At the harmonic transition-state theory on RPBE//rev-vdW-DF2 level, MoO2Cl* → MoOCl* + O* on Mo(321) shows a log10 of the forward rate constant in s⁻¹ (200 °C) of 9.3, a log10 of the forward rate constant in s⁻¹ (300 °C) of 9.9, a log10 of the forward rate constant in s⁻¹ (400 °C) of 10.3 and a log10 of the backward rate constant in s⁻¹ (300 °C, per site at unit coverages) of 4.8.
At the harmonic transition-state theory on optB88-vdW//rev-vdW-DF2 level, the RhCl(a) → Rh(a) + Cl(a) dissociation step on the Rh(111) facet (remark: the same calculation in rev-vdW-DF2 missed its lab check on barriers) shows a log10 of the forward rate constant in s⁻¹ (200 °C) of 9.7, a log10 of the forward rate constant in s⁻¹ (300 °C) of 10.2, a log10 of the forward rate constant in s⁻¹ (400 °C) of 10.6 and a log10 of the backward rate constant in s⁻¹ (300 °C, per site at unit coverages) of 10.8.
According to harmonic transition-state theory on rev-vdW-DF2, the reaction Ru(chd)(CO)3* → Ru(cyclo[CH2CHCHCHCHCH])(CO)3* + H* on Ru(0001) precovered with 1.3 chd per nm² (1.59 nm² cell, chd: 1,3-cyclohexadiene) (remark: this method missed its lab check on clean surfaces' barriers; the search may have missed a lower arrangement of the layer; may be too fast, as any rise to the separated fragments isn't counted) has a log10 of the forward rate constant in s⁻¹ (200 °C) of 9.9, a log10 of the forward rate constant in s⁻¹ (300 °C) of 10.7, a log10 of the forward rate constant in s⁻¹ (400 °C) of 11.3 and a log10 of the reaction probability per collision from the gas (300 °C, if the layer doesn't block it) of 0.0.
According to harmonic transition-state theory on rev-vdW-DF2, cleavage of hydrogen from surface-bound CH3CNC(CH2)CH2, with CH2C(CH2)NCCH2 and H both staying adsorbed, on θ-CuAl2(001) terminated by aluminum (remark: this method missed its lab check on barriers; the surface itself rearranges) has a log10 of the forward rate constant in s⁻¹ (200 °C) of 3.9, a log10 of the forward rate constant in s⁻¹ (300 °C) of 5.5, a log10 of the forward rate constant in s⁻¹ (400 °C) of 6.6 and a log10 of the backward rate constant in s⁻¹ (300 °C, per site at unit coverages) of 6.7.
According to harmonic transition-state theory on optB88-vdW//rev-vdW-DF2, the reaction cyclo[CH(SiH2)CHCHCHCH]* → (Cp)* + SiH2* on Si-terminated MnP-type RhSi(011) (axes b < a < c) (remark: the same calculation in rev-vdW-DF2 missed its lab check on barriers) has a log10 of the forward rate constant in s⁻¹ (200 °C) of 6.3, a log10 of the forward rate constant in s⁻¹ (300 °C) of 7.7, a log10 of the forward rate constant in s⁻¹ (400 °C) of 8.7 and a log10 of the backward rate constant in s⁻¹ (300 °C, per site at unit coverages) of 10.4.
At the harmonic transition-state theory on optB88-vdW//rev-vdW-DF2 level, BH2OC(CH3)(CHC(CH3)(O))* → BH2* + acac* on Co(0001) (acac: acetylacetonate) (remark: the same calculation in rev-vdW-DF2 missed its lab check on barriers) shows a log10 of the forward rate constant in s⁻¹ (200 °C) of 4.9, a log10 of the forward rate constant in s⁻¹ (300 °C) of 6.4, a log10 of the forward rate constant in s⁻¹ (400 °C) of 7.4, a log10 of the backward rate constant in s⁻¹ (300 °C, per site at unit coverages) of 8.3 and a log10 of the reaction probability per collision from the gas (300 °C) of -0.1.
At the harmonic transition-state theory on RPBE//rev-vdW-DF2 level, the elementary step Si3H8* → SiH3SiHSiH3* + H* on the Si termination of tetragonal MoSi2(112) at 12.1 nm⁻² O precoverage (surface cell area 1.24 nm²) (remark: the surface itself rearranges; the layer has a lower arrangement that the search missed; may include a further rebuilding of the surface; the reactant is unbound in this method, so this means little) shows a log10 of the forward rate constant in s⁻¹ (200 °C) of 0.7, a log10 of the forward rate constant in s⁻¹ (300 °C) of 2.8 and a log10 of the forward rate constant in s⁻¹ (400 °C) of 4.3.
At the harmonic transition-state theory on r²SCAN+rVV10//rev-vdW-DF2 level, ring-opening reaction of cyclo[C(CCH)CCCHCH]* to adsorbed CHCC(C)CHCHC over Ir(211) (remark: the same calculation in rev-vdW-DF2 missed its lab check on barriers) shows a log10 of the forward rate constant in s⁻¹ (200 °C) of 3.4, a log10 of the forward rate constant in s⁻¹ (300 °C) of 5.1, a log10 of the forward rate constant in s⁻¹ (400 °C) of 6.3 and a log10 of the backward rate constant in s⁻¹ (300 °C) of 1.4.
At the harmonic transition-state theory on optB88-vdW//rev-vdW-DF2 level, bond scission in SiH3I* yielding SiH3* + I* on TiSi2(111) (Strukturbericht C54, Si-terminated, 15.4 preadsorbed Si* per nm²) (surface cell area 1.36 nm²) (remark: the same calculation in rev-vdW-DF2 missed its lab check on clean surfaces' barriers; the surface itself rearranges; the layer is metastable) shows a log10 of the forward rate constant in s⁻¹ (200 °C) of 7.0, a log10 of the forward rate constant in s⁻¹ (300 °C) of 7.9, a log10 of the forward rate constant in s⁻¹ (400 °C) of 8.5 and a log10 of the reaction probability per collision from the gas (300 °C) of -2.8.
At the harmonic transition-state theory on optB88-vdW//rev-vdW-DF2 level, the dissociation of adsorbed AlCl3F into adsorbed AlCl3 and F on the Al/Ir-terminated IrAl(110) surface (remark: the same calculation in rev-vdW-DF2 missed its lab check on barriers; a lower path, on which other bonds change too, may exist; only an estimate, as no saddle converged) shows a log10 of the forward rate constant in s⁻¹ (200 °C) of 2.1, a log10 of the forward rate constant in s⁻¹ (300 °C) of 4.0, a log10 of the forward rate constant in s⁻¹ (400 °C) of 5.3 and a log10 of the backward rate constant in s⁻¹ (300 °C, per site at unit coverages) of 5.7.
According to harmonic transition-state theory on r²SCAN+rVV10//rev-vdW-DF2, the reaction Al(CH3)* → Al* + CH3* on Al-terminated Al3Ta(110) (remark: the same calculation in rev-vdW-DF2 missed its lab check on barriers) has a log10 of the forward rate constant in s⁻¹ (200 °C) of 5.0, a log10 of the forward rate constant in s⁻¹ (300 °C) of 6.2, a log10 of the forward rate constant in s⁻¹ (400 °C) of 7.0 and a log10 of the backward rate constant in s⁻¹ (300 °C, per site at unit coverages) of 6.9.
According to harmonic transition-state theory on r²SCAN+rVV10//rev-vdW-DF2, the reaction SiF3CH3* → CH3* + SiF3* on Ni/Si-terminated NiSi(111) (remark: the same calculation in rev-vdW-DF2 missed its lab check on barriers) has a log10 of the forward rate constant in s⁻¹ (200 °C) of -4.3, a log10 of the forward rate constant in s⁻¹ (300 °C) of -1.5, a log10 of the forward rate constant in s⁻¹ (400 °C) of 0.4, a log10 of the backward rate constant in s⁻¹ (300 °C, per site at unit coverages) of -11.0 and a log10 of the reaction probability per collision from the gas (300 °C) of -14.2.